RPBE gives a single Cu adatom at a close-packed step of Cu(100) an adsorption energy difference between the foot of the step and the terrace (step minus terrace, negative if the step is favored) of -0.321 eV.